formula & system & functional & vacuum-referenced highest occupied eigenvalue of the slab prior to the step [eV] & lowest unoccupied level of the slab relative to the vacuum level before reaction [eV] & outward supercell dipole with surface-bound products minus that of the starting surface [e Å] \\
\hline
low-cristobalite SiO2(101) carrying 4.9 single silanol (≡Si–OH) sites per nm² & etch step (*O)2SiF2 + HCOOH(g) → (*O)SiF2(OCHO) + *OH (HCOOH breaking the Si-O back bond; once the site has reacted with 1 HF), computational cell spanning 1.63 nm² in the surface plane & r²SCAN+rVV10 & -8.20 & -1.59 & 0.35 \\